Simulation summary

| formula | case | method | remark | result |
|---|---|---|---|---|
| bare monoclinic HfO2(001) | surface Hf atom (bonded to 5 O, and to Cl of the adsorbate; 0.7 Å below the adsorbate-free surface's top heavy atom) beside reacted TaCl5 (split into Cl4Ta (on Hf and O) and Cl (on Hf)), coverage 0.95 per nm² | PBEsol ΔSCF on r2SCAN+rVV10 geometries | its lab check passed, but had no case like this; the surface is metastable, as it has a lower form; its calibration, in a metal, may not carry over; other products may be lower; less sure for a transition metal in a compound | Hf 4f7/2 BE (vs. E_vac of the adsorbate-free surface, one-point calibration to experiment) 21.94 eV |
| bare bixbyite In2O3(111) | Hf atom (bonded to 4 Cl, and to O of the surface) of intact adsorbed HfCl4, coverage 0.56 per nm² | PBEsol ΔSCF on r2SCAN+rVV10 geometries | its lab check passed, but had no case like this; partly dissociated, with a bond stretched by over 18%; its calibration, in a metal, may not carry over; at best metastable, as a reacted form is lower; less sure for a transition metal in a compound | Hf 4f7/2 BE (vs. E_vac of the adsorbate-free surface, one-point calibration to experiment) 21.61 eV |
| clean Cu(100) | Hf atom (bonded to 4 Cl, and to 5 Cu of the surface) of intact adsorbed HfCl4, coverage 0.99 per nm² | RPBE ΔSCF on r2SCAN+rVV10 geometries | its lab check passed, but had no case like this; its calibration, in a metal, may not carry over; less sure for a transition metal in a compound | Hf 4f7/2 core-level binding energy (CLBE, Fermi-level reference, aligned to one measured peak) 15.81 eV |
| bare MgO (100) substrate | Hf atom (in a molecule with no bond to the surface; bonded to 3 N and 5 C) of intact adsorbed HfCp(NMe2)3, coverage 0.71 per nm² | HSE06 ΔSCF on r2SCAN+rVV10 geometries | its lab check passed, but had no case like this; its calibration, in a metal, may not carry over; less sure for a transition metal in a compound | Hf 4f7/2 BE (vs. E_vac of the adsorbate-free surface, one-point calibration to experiment) 20.86 eV |
| bare InP (110) substrate | Hf atom (bonded to 4 N, and to P of the surface) of intact adsorbed Hf(NMe2)4, coverage 0.68 per nm² | r2SCAN ΔSCF on r2SCAN+rVV10 geometries | its lab check passed, but had no case like this; its calibration, in a metal, may not carry over; less sure for a transition metal in a compound | Hf 4f7/2 BE (vs. E_vac of the adsorbate-free surface, one-point calibration to experiment) 20.78 eV |
| fluorinated α-Al2O3(1-102), F(terminal) 8.2 nm⁻² and F(bridging) 8.2 nm⁻² | Hf atom (in Cl3Hf; bonded to 3 Cl, and to 2 F of the surface) of reacted HfCl4 (split into Cl3Hf (on F) and Cl (on Al)), coverage 0.82 per nm² | PBEsol ΔSCF on r2SCAN+rVV10 geometries | its lab check passed, but had no case like this; the surface is metastable, as it has a lower form; its calibration, in a metal, may not carry over; other products may be lower; less sure for a transition metal in a compound | Hf 4f7/2 BE (vs. E_vac of the adsorbate-free surface, one-point calibration to experiment) 25.76 eV |
| Ru(0001), with a full layer of H in fcc hollows | Hf atom (in a molecule with no bond to the surface; bonded to 4 O) of intact adsorbed Hf(OMe)4, coverage 0.99 per nm² | PBEsol ΔSCF on r2SCAN+rVV10 geometries | its lab check passed, but had no case like this; its calibration, in a metal, may not carry over; the hole is probably overscreened in this small cell; less sure for a transition metal in a compound | Hf 4f7/2 core-level binding energy (CLBE, Fermi-level reference, aligned to one measured peak) 15.78 eV |
| dried non-crystalline SiO2 with strained, surface-exposed Si and free OH at an areal density of 1.4 nm⁻² | Hf atom (bonded to 10 C and 2 Cl, and to O of the surface) of intact adsorbed HfCp2Cl2, coverage 0.69 per nm² | HSE06 ΔSCF on r2SCAN+rVV10 geometries | its lab check passed, but had no case like this; one small patch, and a learned potential made the glass; the surface is metastable, as it has a lower form; its calibration, in a metal, may not carry over; less sure for a transition metal in a compound | Hf 4f7/2 BE (vs. E_vac of the adsorbate-free surface, one-point calibration to experiment) 22.99 eV |